MoSi2-type FeAl2 (space group I4/mmm), (100) surface, 8.9 Å film by MEAM (force field) => surface energy 1.52 J m⁻²
Nb4InC3 (space group P63/mmc, no. 194) by PBE (remark: doubtful: it includes the strain energy of another functional's geometry) => enthalpy of formation -0.56 eV atom⁻¹
2H-barium manganite (space group P63/mmc, no. 194) by PBEsol => enthalpy of formation -2.35 eV atom⁻¹
delafossite CuRhO2 (space group R-3m, no. 166), substitutional palladium on the rhodium site, 14.3% Pd by PBEsol (remark: doubtful: the moment doesn't fit the electron count, so bands are partly filled on this k-mesh) => total spin magnetic moment of the cell 0.811 μB, maximum site-projected spin moment 0.402 μB
Si7C (space group P-43m, no. 215), neutral carbon antisite on the silicon site (next to 1 C), 32-atom cell, Si-rich by r²SCAN (remark: doubtful: it includes the strain energy of another functional's geometry) => E_f 0.86 eV
ScTaGa2Si2 (space group C2, no. 5) by PET-OMAD-S (machine-learned potential) => volume per atom 15.9 Å3/atom
NbSi (space group Fm-3m) by PBE => electronic density of states near the Fermi level (within about 0.4 eV) 0.674 states/eV per atom
Mo3SeS2Te3, 2D slab by MACE-MPA-0 (machine-learned potential) => enthalpy of formation -0.53 eV atom⁻¹